Calculated properties

crystal	symmetry	system	method	remark	net spin magnetic moment per cell [μ_B]	highest spin moment of any atom [μ_B]
tetragonal NaZnAs	P4/nmm	neutral arsenic antisite on the zinc site (As_Zn), biaxially strained by +2.25% in the (001) plane, cell of 24 atoms	DFT-PBEsol	doubtful: the moment doesn't fit the electron count, so bands are partly filled on this k-mesh	0.629	0.125
MnAl2O4 spinel	Fd-3m	silver-on-manganese substitution (Ag_Mn), 1 out of 8	DFT (r2SCAN)	doubtful: the moment doesn't fit the electron count, so bands are partly filled on this k-mesh	5.262	3.916
monoclinic TiSiO4	C2/m	neutral vacancy on the titanium sublattice (V_Ti), 36-atom host supercell	DFT-PBEsol	doubtful: the cell isn't fully relaxed	0.000	0.001
monoclinic Y2Sc2InN5	C2/m	carbon-on-nitrogen substitution (C_N) (next to 2 In, 1 Sc and 3 Y), 1 out of 15	DFT-PBE	doubtful: the moment doesn't fit the electron count, so bands are partly filled on this k-mesh	0.561	0.160